## Ta$_3$C$_2$ (P-3m1)
r2SCAN meta-GGA results
DOS near E$_F$ (about ±0.2 eV): 0.493 states/eV per atom
unscreened plasma energy averaged over polarisation directions: 4.420 eV
basal-plane Drude plasma energy ħω_p: 4.662 eV
ħω_p,c: 3.891 eV
bulk resistivity × MFP, directional mean: 11.78 10⁻¹⁶ Ω m²
in-plane ρλ product: 10.84 10⁻¹⁶ Ω m²

## Ti$_2$PdIn (P4/mmm)
MS-PBEl results
remark: doubtful: it includes the strain energy of another functional's geometry
formation enthalpy: -0.41 eV per atom

## Cd4HgTe5 (R3m)
MACE-MPA-0 (machine-learned potential) results
cell volume per atom: 36.9 Å³/atom

## In3Ga5P8 (P3m1)
DFT (PBEsol) results
m$_e$*: 0.17 m₀